Simulation summary

compound; symmetry; case; method; remark; result
Ba₆TeSe₃S₂; #12; -; r2SCAN+rVV10; -; "highest phonon frequency ω_max 216 cm^-1; highest zone-centre LO frequency 216 cm^-1; phonon band centre 105 cm^-1; Debye temperature from the mean phonon frequency 202 K; widest phononic band gap 0 cm^-1; E_ZPE 19.5 meV per atom"
Mg3V2O8; R-3m; holes; HSE06+SOC; -; "Seebeck coefficient α for a doping density of 1e+18/cm³ at 900 K 853 uV/K; Seebeck coefficient α for a doping density of 1e+19/cm³ at 900 K 655 uV/K; Seebeck coefficient α for a doping density of 1e+20/cm³ at 900 K 456 uV/K; Seebeck coefficient α for a doping density of 1e+21/cm³ at 900 K 258 uV/K"
AgIn2PSe2; I-4m2; -; HSE06+SOC; -; "intrinsic a-axis thermopower at 600 K -499 uV/K; intrinsic a-axis thermopower at 900 K -321 uV/K; c-axis Seebeck coefficient αc (undoped, T = 600 K) -556 uV/K; c-axis Seebeck coefficient αc (undoped, T = 900 K) -389 uV/K"
pyrite-type RuS2; Pa-3; electrons; r2SCAN+SOC; The undoped crystal's own electrons and holes change the coefficient by 10 μV/K or more up to 10¹⁸ per cm³ at 900 K, and the second set's often at heavier doping and lower temperature too. Those values hang on the gap, and on giving electrons and holes the same relaxation time. r2SCAN usually makes a gap too narrow. HSE06 gives these bands a gap of 1.72 eV; "peak τ-scaled power factor σS²/τ at 300 K 2.5 ×10¹⁰ W/(m K² s); peak τ-scaled power factor σS²/τ at 600 K 6.8 ×10¹⁰ W/(m K² s); peak τ-scaled power factor σS²/τ at 900 K 12 ×10¹⁰ W/(m K² s)"